transition-state theory on HSE06-D3(BJ)//r2SCAN+rVV10 with a ωB97M-V cluster correction run on α-cristobalite SiO₂(101) slab terminated by 4.9 single Si–OH groups per nm² of surface, etch step (*CH2)(*O)2SiF + HF(g) + HF(g) → (*CH2)(*O)SiF2 + *OH + HF(g) (HF breaking the Si-O back bond, with a second HF as the proton's relay; CH2 in place of one of the site's O neighbours), simulation box with 1.63 nm² in-plane area (remark: r2SCAN+rVV10 missed its lab check on barriers; a higher saddle may lie on the way) finished: decadic logarithm of the barrier-crossing rate constant in s⁻¹ from the adsorbed state at 25 °C = -18.5, decadic logarithm of the barrier-crossing rate constant in s⁻¹ from the adsorbed state at 250 °C = -5.5, decadic logarithm of the barrier-crossing rate constant in s⁻¹ from the adsorbed state at 600 °C = 1.4
PBE0-D3(BJ)//ωB97X-D3(BJ) run on gas-phase dissociative electron attachment e⁻ + GaH2(NMe2) → GaH(NMe2)⁻ + H (remark: not checked against measurements) finished: reaction threshold energy from thermochemistry at 0 K = 2.08 eV
TASK run on interstitial H near the Si(111)/SiO₂ interface, d = 2.0 Å from interface 2 into a-SiO₂, bonding: 1 O (q = +1), 1 H (q = -1) (remark: one site in one model; the defect moves or rebonds away from this site; the same calculation in HSE06 missed its lab check) finished: Et − Ev (+1/0), Si = 0.03 eV, Et − Ev (0/-1), Si = 0.87 eV
ωB97M-V without VV10//ωB97X-D3(BJ) run on gaseous Rh(acac)2, name: bis(acetylacetonato)rhodium finished: total dipole moment = 0.00 D
r2SCAN+rVV10 run on CF₂ adsorbate on a clean GaAs(110) substrate, adsorbed as the whole molecule, 0.74 per square nanometre (remark: this method missed its lab check; a bond of the surface opens) finished: adsorption energy, negative when adsorption is favourable = -1.31 eV
r2SCAN run on N dangling bond (backed by two Si) with O in place of the N near the interface of nitrided SiO2 on Si0.75Ge0.25(110) strained to Si, 0.2 angstroms inside the Si₀.₇₅Ge₀.₂₅ from interface 2 (remark: one site in one model; the defect moves or rebonds away from this site; not checked against measurements) finished: passivation reaction energy (negative if exothermic) exchanging atoms with O2 molecules and N2 molecules (Fermi level at mid-gap of Si0.75Ge0.25) = -3.55 eV
HSE06 on r2SCAN geometries run on Ga₂O₃ in the amorphous phase, O atom (bonded to 3 Ga; 2.62 Å from the defect) at interstitial H (charge -1; as a hydroxyl; nearest metals Ga at 2.4 Å, Ga at 2.5 Å, Ga at 2.5 Å, Ga at 2.6 Å and Ga at 2.7 Å) (remark: such values missed their lab check; a learned potential made the glass; metals trap two of the electrons, and in HSE06 such forms are almost never as stable as charge +1; includes a lasting rearrangement of the glass) finished: C_Q(¹⁷O) = 4.64 MHz
rev-vdW-DF2 run on Zn(C2H5)2 on bare Co(0001), coverage 0.68 per nm², reacted: split into ZnC2H5 (on Co) and C2H5 (on Co), 1 Zn-C bond opened (remark: the same calculation in r2SCAN+rVV10 missed its lab check; other products may be lower) finished: reactive adsorption energy from the gas (negative if exothermic) = -1.95 eV
r2SCAN run on F dopant at the O site of amorphous In-Ga-O with cation ratio In:Ga = 2:1, charge -1, as a fluoride ion, with two electrons trapped near it, with F bonded to Ga at 1.98 Å, In at 2.26 Å (remark: a learned potential made the glass; in a larger cell the conduction band may take its electrons) finished: highest harmonic wavenumber of the defect with the host atoms frozen = 396 1/cm, atoms-in-molecules (AIM) charge on that fluorine atom = -0.81 e
r2SCAN run on monoclinic boron carbide in #8, Niᵢ (remark: a lower state may be missing) finished: number of unpaired electrons (q = +2) = 2, number of unpaired electrons (q = +1) = 1, number of unpaired electrons (q = 0) = 0.0, number of unpaired electrons (q = -2) = 0.0, local magnetic moment on the Ni atom in charge state +2, within its PAW sphere = 0.93 μB, local magnetic moment on the Ni atom in charge state +1, within its PAW sphere = 0.51 μB
DD-RSH-CAM run on CaF2 in Fm-3m, Ni on Ca's site (remark: this charge state isn't settled) finished: minimum Ni–F interatomic distance in charge state -4 = 2.83 Å, displacement of Ni from the lattice site in charge state -4 = 1.05 Å
PBE0-D3(BJ)//ωB97X-D3(BJ) run on the gas-phase dissociation CClBr2I → CClBrI + Br (remark: not checked against measurements) finished: bond strength (BDE, 0 K) = 2.13 eV
r2SCAN+rVV10 run on hydroxylated MgO(111), with 13.1 bridging OH per nm², band of the O-H stretch of weakly hydrogen-bonded OH bonded to three Mg (3 modes per cell) at the reacting site after the step O-H* + HfCl4 → O-HfCl3* + HCl, computational cell 0.9 nm² in area (remark: not checked against measurements; the product may have lower forms) finished: surface-normal component of the infrared intensity per cell = 260 km/mol
r2SCAN run on Ta2N in P-31m, Cl trapped at a vacancy of N, the lowest of the inequivalent N sites, Cl next to 6 Ta (remark: rough, from a coarse k-mesh) finished: relaxation volume ΔV_rel = 11.3 Å³
r2SCAN ΔSCF on r2SCAN+rVV10 geometries run on pristine am-InGaZnO₄ surface, Cl atom (in Cl2HSi; bonded to Si) of reacted SiHCl3 (split into Cl2HSi (on O and Zn) and Cl (on Ga)), surface coverage 0.86 nm⁻² (remark: not checked against measurements; one small patch, and a learned potential made the glass; other products may be lower) finished: Cl 2p3/2 binding energy minus that of Cl bonded to Si in gaseous SiHCl₃ = -0.75 eV, Cl 2p3/2 XPS shift due to initial-state effects, relative to Si-bound Cl in SiHCl₃ vapor = 0.29 eV, Cl 2p3/2 BE shift due to final-state effects, referenced to Cl bound to Si in SiHCl₃ vapor = -1.04 eV
vdW-DF2 run on SiH3(NEt2) adsorbed on bare NiAl(110), adsorbed as the whole molecule, 1.08 per square nanometre (remark: the same calculation in r2SCAN+rVV10 missed its lab check) finished: adsorption energy, negative when adsorption is favourable = -0.25 eV